Simulation summary

Mg3TiN3 (P63/mmc) by DFT-r2SCAN → modulus of elasticity in shear 79 GPa, modulus of elasticity 201 GPa
Ca2CuSe3 (P4/nmm) by DFT-r2SCAN → ρ 4.22 g/cc, formation energy with respect to competing phases 89 meV atom⁻¹, cohesion energy 4.14 eV per atom, DOS at EF 0.44 per eV per atom
HfTi₃O₅ (P2₁) by the learned potential PET-MAD, at its own relaxed structure and not DFT's → equilibrium volume predicted by a machine-learned interatomic potential 11.23 Å^3/atom, MLFF-predicted E_form after MLFF relaxation -3.070 eV per atom, ML-potential decomposition energy (negative if stable, all structures relaxed with the same potential) 86 meV atom⁻¹
PtTi₂Te₄ (C2/m) by r2SCAN+rVV10 → cell volume per atom 26.3 Å^3/atom
K₃ZrSeBrF₄ (I4mm) by DFT-r2SCAN → cell volume per atom 24.8 Å^3/atom
Ca5ZnO6 (C2/m) by DFT-r2SCAN → calculated smallest direct band-gap energy Eg,dir 4.18 eV
LaFe4Si2 (R-3m) by DFT-r2SCAN (remark: the magnetic order is undecided) → largest site-resolved magnetic moment 2.73 Bohr magnetons, magnetisation μ0M 0.97 T, magnitude of the spin polarization at the Fermi level 4 %, energy by which FM order is favored over the best competing order 2 meV per magnetic atom
YZn4Ge2 (Pnma) by DFT-r2SCAN → net magnetic moment μ 0.00 μB/atom
Mg₃VO₄ (Pm3̄m) by a learned potential, at 300 K with vibrations, on a structure that the potential relaxed and DFT didn't → volume at room temperature from a machine-learned potential including vibrational effects 9.56 Å^3/atom
BaVSi2O6 (I4/m) by r2SCAN+U → compression modulus 77 GPa
dicalcium silicide (P4/nmm), (2 0 1) surface plane by DFT-r2SCAN → surface energy 0.68 J m-2
MoO₂Cl (Cm) by r2SCAN+rVV10 → cell volume per atom 16.6 Å^3/atom
Fe3AsO6 (R-3) by r2SCAN+U → cell volume per atom 14.3 Å^3/atom
Lu2MoO5 (C2/m) by DFT-r2SCAN → ρ 8.63 g/cc, formation energy with respect to competing phases 32 meV atom⁻¹, cohesion energy 6.76 eV per atom
LiTaCo₂B₈ (Amm2) by DFT-r2SCAN → net magnetic moment μ 0.00 μB/atom
AgScMoO₅ (Cmce) by DFT-r2SCAN → calculated smallest direct band-gap energy Eg,dir 2.09 eV
Mn2Pt2Al (I4/mmm), (105) surface by DFT-r2SCAN → surface energy 1.19 J m-2
Nb₂VMn₃ (R3̄m), (101̄1) surface plane by DFT-r2SCAN → surface energy 2.47 J m-2
SnIr₂O₇ (C2/c) by HSE06+D3 → calculated bandgap 0.40 eV
CoSnNbO₆ (P2₁2₁2) by r2SCAN+U+rVV10 → cell volume per atom 10.6 Å^3/atom
V₃BO (Cmcm), (0 1 0) surface plane by DFT-r2SCAN → surface energy 2.12 J m-2
RuSbTe4 (P1) by r2SCAN+rVV10 → ρ 7.13 g/cc, formation energy with respect to competing phases 52 meV atom⁻¹, cohesion energy 3.46 eV per atom, DOS at EF 0.11 per eV per atom
GaAl₂MoTe₆ (P1) by r2SCAN+rVV10 → ρ 5.54 g/cc, formation energy with respect to competing phases 42 meV atom⁻¹, cohesion energy 3.55 eV per atom, DOS at EF 0.06 per eV per atom
Cu₃PdSbSe₅ (P2₁2₁2₁) by r2SCAN+rVV10 → cell volume per atom 22.6 Å^3/atom